DFT results

K5LiSe3 [P-62m] by DFT-r2SCAN => average electron effective mass 0.33 mₑ